orthorhombic Nb2WTiSi4 (Pmm2, #25) by r²SCAN => enthalpy of formation -0.28 eV atom⁻¹
monoclinic WTaGe2Si2 (Cm, #8) by GGA-PBEsol => enthalpy of formation -0.31 eV atom⁻¹
monoclinic K2NaInBr4 (P2/m, #10) by HSE => enthalpy of formation -1.57 eV atom⁻¹
tetragonal LaPd5Al2 (I4/mmm, #139) by GGA-PBEsol => enthalpy of formation -0.89 eV atom⁻¹
monoclinic Sc6As2PS3 (C2/m, #12) by TPSS (remark: doubtful: it includes the strain energy of another functional's geometry) => enthalpy of formation -1.77 eV atom⁻¹
rhombohedral Na3LuF6 (R3, #146) by r2SCAN+SOC => enthalpy of formation -3.52 eV atom⁻¹
trigonal TaVCN (P-3m1, #164) by r²SCAN => enthalpy of formation -0.69 eV atom⁻¹
La2AlPtGe2 (Pc) by BEEF-vdW => enthalpy of formation -0.86 eV atom⁻¹
trigonal PdAuIn2 (P-3m1, #164) by DFT-LDA (remark: doubtful: it includes the strain energy of another functional's geometry) => enthalpy of formation -0.36 eV atom⁻¹
tetragonal LaCoIrGe2 (I-4m2, #119) by PET-OMat-S (machine-learned potential) => enthalpy of formation -0.68 eV atom⁻¹
rhombohedral MgCdZn5S7 (R3m, #160) by HSE => enthalpy of formation -1.02 eV atom⁻¹
rhombohedral Pd5Ge (R32, #155) by SCAN+rVV10 => enthalpy of formation -0.25 eV atom⁻¹
cubic MgScNiCu (F-43m, #216) by GGA-PBEsol => enthalpy of formation -0.25 eV atom⁻¹
monoclinic HfSn2PtS8 (C2/m, #12) by DFT-LDA (remark: doubtful: it includes the strain energy of another functional's geometry) => enthalpy of formation -0.75 eV atom⁻¹
Rb4Na2AsP (P-6m2) by HSE => enthalpy of formation -0.31 eV atom⁻¹
MgPt2In (Cmcm) by r²SCAN => enthalpy of formation -0.74 eV atom⁻¹